Simulation summary

Compound, Symmetry, System, Functional, Remark, Result, observed
Au3Ni3Sn2, No. 25, -, DFT-PBEsol, -, density of states within about 0.2 eV of the Fermi level 0.593 states/eV per atom, -
Al2CuRu, No. 67, +2.4% uniaxial strain along [100], DFT-PBE, -, density of states within about 0.2 eV of the Fermi level 0.518 states/eV per atom, -
CSi2, No. 164, -, r²SCAN+rVV10, -, density of states within about 0.2 eV of the Fermi level 0.192 states/eV per atom, -
Al3Sb4Y, No. 25, -, DFT-r2SCAN, -, density of states within about 0.2 eV of the Fermi level 0.325 states/eV per atom, -
As2Cl2MoTa, No. 8, -, PBE+D3(BJ), -, density of states within about 0.2 eV of the Fermi level 0.490 states/eV per atom, -
AsGaMo6, No. 200, -, DFT (LDA), doubtful, density of states within about 0.2 eV of the Fermi level 0.462 states/eV per atom, -
ZnSnS2, P4mm, -, optB86b-vdW, doubtful, density of states within about 0.2 eV of the Fermi level 0.171 states/eV per atom, -
AlSi, No. 65, on the lattice of GeAl, rev-vdW-DF2, -, density of states within about 0.2 eV of the Fermi level 0.464 states/eV per atom; mean Fermi velocity 13.54 10⁵ m/s, -
HgLi3, No. 139, -, vdW-DF-cx, doubtful, density of states within about 0.2 eV of the Fermi level 0.408 states/eV per atom, -
MnBi (manganese bismuth), No. 194, -, DFT (LDA), -, density of states within about 0.2 eV of the Fermi level 0.536 states/eV per atom; mean Fermi velocity 5.319 10⁵ m/s; spin polarisation near the Fermi level -0.41 %; largest spin moment on one atom 3.149 μB, "ordered moment = 4 μB (low-temperature phase, NiAs type, for Mn, 10 K, neutron diffraction)"
Ag2Ni3Sn2, No. 8, "-4.5% biaxial strain in the (010) plane, other dimensions held", DFT-PBE, -, density of states within about 0.2 eV of the Fermi level 0.557 states/eV per atom, -
MnO6SnSr2, No. 123, -, DFT-PBEsol, not the ground state; doubtful, density of states within about 0.2 eV of the Fermi level 0.184 states/eV per atom; spin polarisation near the Fermi level 83.87 %, -
BaBi2Ru2, No. 139, -, DFT-PBE, -, "density of states within about 0.2 eV of the Fermi level 0.404 states/eV per atom; Drude plasma energy (mean over directions) 2.237 eV; Drude plasma energy (in the basal plane) 2.028 eV; Drude plasma energy (along c) 2.605 eV; resistivity times mean free path, ρλ (mean over directions) 38.43 10⁻¹⁶ Ω m²; resistivity times mean free path, ρλ (in the basal plane) 43.74 10⁻¹⁶ Ω m²", -
InAlBi2, Amm2, -, PBE+D3, -, density of states within about 0.2 eV of the Fermi level 0.387 states/eV per atom; mean Fermi velocity 8.838 10⁵ m/s, -
CSnTi2 MAX phase, -, +1.5% shear strain between [11-20] and [1-100], DFT-PBE, "doubtful: the k-mesh, or the interpolation on it, may be too coarse", density of states within about 0.2 eV of the Fermi level 0.486 states/eV per atom, -
MoS4Sn, No. 156, on the lattice of SnMoSe4, DFT-r2SCAN, doubtful, density of states within about 0.2 eV of the Fermi level 0.361 states/eV per atom, -
Ge2InSbTe5, No. 160, -, r²SCAN+rVV10, doubtful, density of states within about 0.2 eV of the Fermi level 0.202 states/eV per atom, -
B2Co3Sc, No. 191, -, DFT-PBEsol, -, density of states within about 0.2 eV of the Fermi level 0.536 states/eV per atom, -
B2 rhodium aluminide, -, -, DFT-PBE, -, density of states within about 0.2 eV of the Fermi level 0.291 states/eV per atom; mean Fermi velocity 5.494 10⁵ m/s; shear modulus (Hill average) 93.38 GPa; Young's modulus (Hill average) 241.2 GPa; elastic constant C11 286.6 GPa; elastic constant C44 113.0 GPa, -
Si4V3Zr, No. 6, on the lattice of ZrTi3Si4, DFT-PBE, -, density of states within about 0.2 eV of the Fermi level 0.885 states/eV per atom, -
IrPd3, No. 15, -, DFT (LDA), -, density of states within about 0.2 eV of the Fermi level 1.447 states/eV per atom, -
TiC (titanium carbide), No. 187, -, DFT (LDA), -, density of states within about 0.2 eV of the Fermi level 0.166 states/eV per atom; mean Fermi velocity 2.490 10⁵ m/s, -
CSiSnTa, No. 25, -, LAK, -, density of states within about 0.2 eV of the Fermi level 0.525 states/eV per atom, -
O4RuTi, No. 65, +3% biaxial strain in the (100) plane, RPBE, -, density of states within about 0.2 eV of the Fermi level 0.613 states/eV per atom; spin polarisation near the Fermi level -52.91 %; largest spin moment on one atom 1.223 μB, -